Calculated properties

Task: estimate the r²SCAN+D3(BJ) result for C11H7AuIN (P-1, triclinic) (pressurized to 2 GPa).
Answer: lowest zone-center optical phonon frequency (negative if imaginary) 27.92 cm⁻¹

Task: estimate the PET-OMAD-S (machine-learned potential) result for AuInGa4Se8 (P-42m, tetragonal).
Answer: lowest zone-center optical phonon frequency (negative if imaginary) 29.28 cm⁻¹

Q: What does SevenNet-l3i5 (machine-learned potential) give for La2ScInO6 (C2/m)?
A: The lowest zone-center optical phonon frequency (negative if imaginary) is 46.99 cm⁻¹.

Q: What does DFT-PBEsol give for TiTa2W8 (C2/m, monoclinic)?
A: The lowest zone-center optical phonon frequency (negative if imaginary) is 106.5 cm⁻¹.

Q: What does SevenNet-l3i5 (machine-learned potential) give for CuCaAlSe3 (Cm)?
A: The lowest zone-center optical phonon frequency (negative if imaginary) is 42.75 cm⁻¹.

Q: What does rVV10 give for C3H5NSe2 (P-1, triclinic)?
A: The lowest zone-center optical phonon frequency (negative if imaginary) is 36.64 cm⁻¹.

Task: estimate the DFT-PBEsol result for Pt2CuZn (I4/mmm, tetragonal).
Answer: lowest zone-center optical phonon frequency (negative if imaginary) 100.6 cm⁻¹

Q: What does DFT-PBEsol give for TiCo2Sn (P4/mmm)?
A: The lowest zone-center optical phonon frequency (negative if imaginary) is 137.9 cm⁻¹.

Task: estimate the MACE-MPA-0 (machine-learned potential) result for C8H28F10N4O2Ti2 (P21/c, monoclinic) (pressurized to 2.5 GPa) (remark: not the ground state).
Answer: lowest zone-center optical phonon frequency (negative if imaginary) 17.79 cm⁻¹

Q: What does PET-OMat-S (machine-learned potential) give for La2PdNiBi2 (P-6m2, hexagonal)?
A: The lowest zone-center optical phonon frequency (negative if imaginary) is -49.43 cm⁻¹.

Q: What does rVV10 give for C52H46O4 (P-1, triclinic) (pressurized to 1 GPa)?
A: The lowest zone-center optical phonon frequency (negative if imaginary) is 41.96 cm⁻¹.

Task: estimate the DFT-PBEsol result for BaLa5S8 (I-4, tetragonal).
Answer: lowest zone-center optical phonon frequency (negative if imaginary) 71.78 cm⁻¹

Q: What does PET-OMat-S (machine-learned potential) give for Pt2Ni3CoAl6 (Amm2, orthorhombic)?
A: The lowest zone-center optical phonon frequency (negative if imaginary) is 39.34 cm⁻¹.

Q: What does MACE-MPA-0 (machine-learned potential) give for AuCuSb2O2Se2 (P-4m2)?
A: The lowest zone-center optical phonon frequency (negative if imaginary) is -89.22 cm⁻¹.

Task: estimate the MACE-MPA-0 (machine-learned potential) result for FePt6Zn (P4/mmm).
Answer: lowest zone-center optical phonon frequency (negative if imaginary) 77.02 cm⁻¹

Task: estimate the DFT (r2SCAN) result for Hg2GaAlCl4 (Cm, monoclinic).
Answer: lowest zone-center optical phonon frequency (negative if imaginary) 18.50 cm⁻¹